formula; space group; system; theory; calculated E_gap [eV]
SrGeV2O8; C2/m, #12; (100) surface plane, 8.4 Å thick film; HSEsol; 2.44